First-principles data

Task: estimate the r²SCAN result for Pd3PtAg (space group C2/m).
Answer: size of the spin moment per palladium atom with spin-orbit interaction included 0.22 Bohr magnetons, size of the spin moment per platinum atom with spin-orbit interaction included 0.27 Bohr magnetons and net spin magnetic moment including spin–orbit interaction 0.89 μB per formula unit

Q: What does r²SCAN give for AuGaS2 (space group Cc, no. 9)?
A: The effective mass of electrons at an angle of 15° to [101] is 0.30 m_0, the effective mass of electrons at an angle of 8° to [10−1] is 0.47 m_0 and the effective mass of electrons along the crystallographic b axis is 0.56 m_0.

Task: estimate the r²SCAN+rVV10 result for C12H8Cl2N2 (space group P21/c).
Answer: theoretical smallest direct gap 2.02 eV

Task: estimate the r²SCAN result for CmZnAsO (space group P4/nmm, no. 129).
Answer: Cm-site μ_spin magnitude (incl. SO coupling) 6.17 Bohr magnetons

Q: What does r²SCAN+rVV10 give for Cd2ZrF8·6H2O (space group C2/c)?
A: The hole effective mass at 5° from the normal to the ab plane is 5.9 m_0, the hole effective mass along the b axis is 19 m_0 and the hole effective mass mh* at 5° from [100] is 23 m_0.

Q: What does r²SCAN give for Fe4CoGa (space group P4/mmm)?
A: The number of electrons in occupied 3d states per Fe atom is 6.8, the iron 3d band centre (filled states only, Fermi level at zero) is -2.76 eV, the number of electrons in occupied 3d states per Co atom is 7.7, the cobalt 3d band centre (filled states only, Fermi level at zero) is -2.76 eV, the number of electrons in occupied 4s states per Ga atom is 1.2 and the gallium 4s band centre (filled states only, Fermi level at zero) is -7.73 eV.

Task: estimate the HSE06 result for SrCa2Te3 (space group P-3m1).
Answer: theoretical bandgap energy 2.31 eV

Task: estimate the r²SCAN+rVV10 result for KLi2AcCl6 (space group R3, no. 146).
Answer: average volume per atom 23.5 Å³ per atom

Q: What does r²SCAN give for CaGa2 (space group Imma, no. 74)?
A: The ωp is 3.27 eV, the root-mean-square Fermi velocity is 5.81 ×10⁵ m/s, the electrical resistivity times electron MFP is 28.9 ×10⁻¹⁶ Ω m², the lowest Drude plasma frequency is 2.71 eV, the maximum plasma frequency is 3.69 eV and the ρλ along the most favorable axis is 23.8 ×10⁻¹⁶ Ω m².

Task: estimate the r²SCAN result for Sc2InAl2 (space group P4/mbm, no. 127).
Answer: average Bader volume per Sc atom 12.8 Å^3, average Bader volume per In atom 28.3 Å^3 and average Bader volume per Al atom 23.6 Å^3

Task: estimate the r²SCAN+U result for NiPdO3 (space group C2/c, no. 15).
Answer: band gap pressure coefficient 0.8 meV/GPa, theoretical bandgap volume deformation potential αV -0.12 eV, theoretical change in the smallest direct energy gap per unit volumetric strain 0.27 eV, fractional change in magnetic moment per fractional change in volume 0.10 and bulk modulus (K) 145 GPa

Q: What does r²SCAN give for Zr5Zn3 (space group P4/mmm, no. 123) (remark: metallic, and in good metals electrons carry most of the heat)?
A: The ratio of bulk modulus to shear modulus is 2.44, the compressional wave velocity is 4.90 km s⁻¹, the shear-wave speed cs is 2.53 km s⁻¹, the average speed of sound is 2.83 km s⁻¹, the Debye temperature θD is 311 K and the theoretical minimum κL is 0.75 W m⁻¹ K⁻¹.

Q: What does r²SCAN give for BaAg2SiSeS3 (space group P1, no. 1)?
A: The band gap pressure coefficient is -36.8 meV/GPa, the theoretical bandgap volume deformation potential αV is 1.43 eV and the bulk modulus (K) is 38.8 GPa.

Task: estimate the r²SCAN+rVV10 result for PtBi3 (space group P2_1/m, no. 11).
Answer: ωp 5.03 eV, root-mean-square Fermi velocity 8.18 ×10⁵ m/s, electrical resistivity times electron MFP 16.7 ×10⁻¹⁶ Ω m², lowest Drude plasma frequency 3.30 eV, maximum plasma frequency 6.53 eV and ρλ along the most favorable axis 10.0 ×10⁻¹⁶ Ω m²

Task: estimate the HSE06 result for EuAmV2O8 (space group I-4m2, no. 119).
Answer: theoretical bandgap energy 1.65 eV

Task: estimate the r²SCAN result for Ta7Cu10Ga34 (space group Cmmm, no. 65).
Answer: enthalpy of formation -0.17 eV per atom

Q: What does r²SCAN give for MnNi4Ge (space group C2/m, no. 12)?
A: The Mn 3d partial density of states at the Fermi level per eV per Mn atom is 0.28, the Ni 3d partial density of states at the Fermi level per eV per Ni atom is 0.50, the Ge 4s partial density of states at the Fermi level per eV per Ge atom is 0.036 and the Ge 4p partial density of states at the Fermi level per eV per Ge atom is 0.23.

Task: estimate the r²SCAN+rVV10 result for YPuCl6 (space group C2, no. 5).
Answer: total magnetic moment per atom 0.62 μB per atom

Q: What does r²SCAN give for YCuF6 (space group R-3, no. 148)?
A: The compression modulus is 21 GPa.

Q: What does r²SCAN+rVV10 shifted to the HSE06 gap give for AgVBr6 (space group R-3, no. 148)?
A: The real part of the refractive index at 589 nm with the electric field perpendicular to c is 1.76 and the n (E ∥ c, λ = 589 nm) is 1.18.

Task: estimate the r²SCAN result for the 193Ir Mössbauer spectrum of Mg3IrCu (space group Cmcm).
Answer: isomeric shift of iridium referred to Ir metal 0.64 mm/s

Task: estimate the r²SCAN result for Fe4CoGe2 (space group R-3m).
Answer: number of electrons in occupied 3d states per Fe atom 6.8, iron 3d band centre (filled states only, Fermi level at zero) -2.66 eV, number of electrons in occupied 3d states per Co atom 8.0, cobalt 3d band centre (filled states only, Fermi level at zero) -2.10 eV, number of electrons in occupied 4s states per Ge atom 1.5 and germanium 4s band centre (filled states only, Fermi level at zero) -9.81 eV

Q: What does r²SCAN+rVV10 give for EuZrI6 (space group C2/c, no. 15)?
A: The opposite-spin valence band edge below the VBM is 1.66 eV and the onset of opposite-spin states above the bottom of the conduction band is 0.15 eV.

Task: estimate the r²SCAN+rVV10 result for Pb2CdUS6 (space group R3).
Answer: electron DOS mass mde 33 m_0, 300 K effective density of conduction-band states NC 4.7e+21 per cm³, energy separation between the two lowest conduction bands 0.21 eV, effective hole mass 3.6 m_0, density-of-states mass md* for holes 12 m_0 and effective density of states for holes at T = 300 K 1e+21 per cm³